compound, symmetry, system, theory, remark, result
tetragonal CsCuZnS2, "I-4m2, No. 119", -, HSE06 hybrid DFT, -, calculated lowest direct bandgap 2.69 eV
SmCo2P2, I4/mmm, -, r2SCAN meta-GGA, 4f moments left out; the magnetic order is undecided, net spin moment 0.36 Bohr magnetons per atom
AlB2-type YB2, P6/mmm, -, "r2SCAN+rVV10, for the best-conducting or the mean polarisation", -, lowest plasmon excitation energy (polarization-averaged or polarized along the best-conducting direction) 1.31 eV
Sr3CaHfO6, R-3c, -, r2SCAN meta-GGA, without LO-TO splitting, highest optical phonon frequency at Γ 653 1/cm
rhombohedral Ba2Pt, "R-3m, No. 166", -, "r2SCAN+rVV10, for the best-conducting or the mean polarisation", above a zero of ε1 at 2.12 eV that is too damped to count, lowest plasmon excitation energy (polarization-averaged or polarized along the best-conducting direction) 6.58 eV
cubic ThIrSb, "F-43m, No. 216", "gap: HSE06, wavelength: 589, thickness: 500", "HSE06, changed by as much as spin-orbit coupling changes PBE's", -, calculated E_gap with SO coupling 0.96 eV
hexagonal RbK2Bi, "P6_3/mmc, No. 194", -, HSE06 hybrid DFT, -, calculated energy gap 0.38 eV
SrCdO2, P63mc, -, r2SCAN meta-GGA, -, ΔE_f -2.04 eV atom⁻¹